Computed values

With PBEsol, we obtain for rhombohedral ScBN₂ in R3m, no. 160 a lowest optical phonon at the zone centre (negative if imaginary) of 165.0 cm⁻¹, a mean electronic relative permittivity of 7.865, a long-wavelength refractive index (mean over directions) of 2.804 and a birefringence (extraordinary less ordinary index) of -0.055.
Calculations on monoclinic ordered Zr₀.₇₅Ti₀.₂₅PtSi in Pm, no. 6 (+2% biaxial strain in the (001) plane, other dimensions held) with r2SCAN (remark: doubtful: the average over energy may be far from the value at the Fermi level itself, and can even change the other way) yield a density of states within about 0.4 eV of the Fermi level of 0.316 states/eV per atom.
Calculations on trigonal ordered PbHgS₁.₅Se₀.₅ in P3m1, no. 156 (at 3 GPa) with PBE yield a hole mass (harmonic mean over directions) of 0.261 m_e.
With PBEsol, we obtain for tetragonal Mg₂HfNbO₆ in P4/mmm, no. 123 a volume of 12.9 Å³ per atom.